DFT results

At the PBE level, a neutral Sc vacancy in ScGaN2 [R-3m] (28-atom cell) (remark: doubtful) shows a total spin moment per cell of 0.259 μ_B and a max. atomic spin moment m_s of 0.027 μ_B. At the WC level, molybdenum substituting for antimony (Mo_Sb) in BSbO4 [I41/amd] (25% Mo) shows a total spin moment per cell of 0.969 μ_B and a max. atomic spin moment m_s of 0.534 μ_B. According to PBEsol, a neutral vacancy on the nitrogen sublattice (V_N) (site 2 of 4) in Sn3N4 [P31c] (28-atom cell) (remark: doubtful) has a total spin moment per cell of 0.258 μ_B and a max. atomic spin moment m_s of 0.010 μ_B. At the rev-vdW-DF2 level, oxygen substituting for chlorine (O_Cl) in BeCl2 [C2/c] (1 in 20) (remark: doubtful: it relaxed to a cell whose proportions differ from the given one's by over 8%) shows a total spin moment per cell of 1 μ_B and a max. atomic spin moment m_s of 0.546 μ_B. At the PBEsol level, a neutral Al vacancy (site 1 of 4) in InAl4P3As2 [R3m] (40-atom cell) (remark: doubtful: the moment doesn't fit the electron count, so bands are partly filled on this k-mesh) shows a total spin moment per cell of 1.221 μ_B and a max. atomic spin moment m_s of 0.103 μ_B. According to HSE06, a neutral vacancy on the zirconium sublattice (V_Zr) in a sheet of ZrS2 (36-atom cell) has a total spin moment per cell of 3.998 μ_B and a max. atomic spin moment m_s of 0.350 μ_B. According to LDA+U, tantalum substituting for chromium (Ta_Cr) in CrO3 [Ama2] (12.5% Ta) has a total spin moment per cell of 1 μ_B and a max. atomic spin moment m_s of 0.465 μ_B. At the LDA level, a neutral bismuth-on-selenium antisite (Bi_Se) (next to 3 Bi and 3 Sb) in BiSb3Se3Te3 [Cm] (30-atom cell) (remark: doubtful) shows a total spin moment per cell of 0.074 μ_B and a max. atomic spin moment m_s of 0.006 μ_B. According to PBE, phosphorus substituting for carbon (P_C) in SiC [I-4m2] (under +1% of biaxial strain in the (001) plane, 1 in 16) (remark: doubtful) has a total spin moment per cell of 0.339 μ_B and a max. atomic spin moment m_s of 0.003 μ_B. According to PBEsol, a neutral aluminum-on-arsenic antisite (Al_As) (next to 2 Al and 2 Ga) in AlGaIn2As4 [Pmm2] (32-atom cell) (remark: doubtful) has a total spin moment per cell of 0.445 μ_B and a max. atomic spin moment m_s of 0.031 μ_B. According to PBEsol, Mn substituting for Co (site 2 of 3) in Li4Co3OF8 [Cm] (1 in 9) has a total spin moment per cell of 27 μ_B and a max. atomic spin moment m_s of 3.171 μ_B. According to PBEsol, a neutral vacancy on the hydrogen sublattice (V_H) in monoclinic NaOH (24-atom cell) has a total spin moment per cell of 1 μ_B. According to PBE, germanium substituting for arsenic (Ge_As) in AlIn2P2As [P3m1] (1 in 4) (remark: doubtful: the moment doesn't fit the electron count, so bands are partly filled on this k-mesh) has a total spin moment per cell of 0.556 μ_B and a max. atomic spin moment m_s of 0.098 μ_B. At the PBE level, a neutral native cadmium interstitial (Cd_i) in Cd3SSeTe [P3m1] (24-atom cell) (remark: doubtful) shows a total spin moment per cell of 0.175 μ_B and a max. atomic spin moment m_s of 0.038 μ_B. At the RPBE level, P substituting for Se in a sheet of ZrSe2 (7.14% P) (remark: doubtful) shows a total spin moment per cell of 0.165 μ_B and a max. atomic spin moment m_s of 0.020 μ_B. According to WC, a neutral Ga vacancy in InGaZnO4 [R3m] (28-atom cell) has a total spin moment per cell of 3 μ_B and a max. atomic spin moment m_s of 0.514 μ_B. At the PBE+D3(BJ) level, a neutral vacancy on the germanium sublattice (V_Ge) in Mg2GeSiO6 [R3] (40-atom cell) shows a total spin moment per cell of 3.999 μ_B and a max. atomic spin moment m_s of 0.472 μ_B. At the PBE level, carbon substituting for nitrogen (C_N) (next to 1 In, 4 Sc and 1 Y) in InScYN3 [Imm2] (under -1% of biaxial strain in the (100) plane, 16.7% C) (remark: doubtful: the moment doesn't fit the electron count, so bands are partly filled on this k-mesh) shows a total spin moment per cell of 0.519 μ_B and a max. atomic spin moment m_s of 0.174 μ_B. According to r²SCAN, a neutral vacancy on the nitrogen sublattice (V_N) in a sheet of BN (32-atom cell) has a total spin moment per cell of 1 μ_B and a max. atomic spin moment m_s of 0.101 μ_B. At the HSE06 level, arsenic substituting for selenium (As_Se) (next to 3 Sb) in a sheet of GeSb2Se4 (under +2.4% of biaxial strain in its plane, 6.25% As) (remark: doubtful) shows a total spin moment per cell of 1 μ_B. According to PBEsol, Al substituting for Sn in ScSnSe2I [I-4m2] (1 in 5) (remark: doubtful) has a total spin moment per cell of 0.476 μ_B and a max. atomic spin moment m_s of 0.053 μ_B. According to PBEsol, antimony substituting for germanium (Sb_Ge) in Si2GeO6 [C2] (1 in 4) has a total spin moment per cell of 1 μ_B and a max. atomic spin moment m_s of 0.160 μ_B. At the vdW-DF level, a neutral vacancy on the cadmium sublattice (V_Cd) (site 1 of 6) in Cd3SSe2 [Cm] (36-atom cell) (remark: doubtful: the moment doesn't fit the electron count, so bands are partly filled on this k-mesh) shows a total spin moment per cell of 0.974 μ_B and a max. atomic spin moment m_s of 0.196 μ_B. According to BLYP, a neutral O vacancy (site 2 of 2) in MnCr2O4 [I41md] (28-atom cell) has a total spin moment per cell of 0.000 μ_B and a max. atomic spin moment m_s of 4.425 μ_B. According to PBEsol, a neutral native nitrogen interstitial (N_i) in Ga2NAs [P-4m2] (32-atom cell) (remark: doubtful: the moment doesn't fit the electron count, so bands are partly filled on this k-mesh) has a total spin moment per cell of 0.848 μ_B and a max. atomic spin moment m_s of 0.204 μ_B. At the WC level, neutral oxygen at an interstitial site (O_i) in CsBC7 [Amm2] (36-atom cell) (remark: doubtful: the moment doesn't fit the electron count, so bands are partly filled on this k-mesh) shows a total spin moment per cell of 1.095 μ_B and a max. atomic spin moment m_s of 0.852 μ_B. At the LDA level, neutral hydrogen at an interstitial site (H_i) in t-Se (27-atom cell) (remark: doubtful) shows a total spin moment per cell of 0.333 μ_B and a max. atomic spin moment m_s of 0.069 μ_B. At the AM05 level, Sn substituting for As (next to 4 Ga) in Ga2AlPAs2 [P3m1] (1 in 8) (remark: doubtful: the moment doesn't fit the electron count, so bands are partly filled on this k-mesh) shows a total spin moment per cell of 0.547 μ_B and a max. atomic spin moment m_s of 0.166 μ_B. According to TPSS, a neutral vacancy on the magnesium sublattice (V_Mg) in ZnMgF4 [Cmmm] (under -2% of biaxial strain in the (001) plane ({001} on the underlying tetragonal axes), 24-atom cell) (remark: doubtful) has a total spin moment per cell of 2 μ_B. At the r²SCAN level, a neutral vacancy on the nitrogen sublattice (V_N) (next to 3 Ge) in Si3Ge3N8 [R3] (28-atom cell) shows a total spin moment per cell of 1 μ_B and a max. atomic spin moment m_s of 0.133 μ_B. At the PBE level, F substituting for O (2-fold site) in BaSr2MgGe2O8 [P-3m1] (1 in 16) (remark: doubtful) shows a total spin moment per cell of 0.125 μ_B and a max. atomic spin moment m_s of 0.015 μ_B. According to PBEsol, a neutral vacancy on the silicon sublattice (V_Si) (site 3 of 3) in a sheet of Si3H (32-atom cell) (remark: doubtful) has a total spin moment per cell of 0.204 μ_B and a max. atomic spin moment m_s of 0.013 μ_B.